DFT results

Within DFT-r2SCAN, a neutral arsenic-on-chromium antisite defect (As_Cr) in Cu₂Cr₃AsS₈ (space group R-3m, no. 166) (28-atom cell) is found to have a N(E) within ~0.4 eV of E_F of 0.260 states/eV per atom, a spin polarization near the Fermi level of 8.79 %, a total magnetization of the cell of 12.61 Bohr magnetons and a maximum atom-resolved spin moment of 2.788 Bohr magnetons.
Within MS2, CsRbTe₃ (space group Cmc2₁, no. 36) (remark: doubtful) is found to have a hole effective mass m_h* harmonically averaged over directions of 1.079 m₀.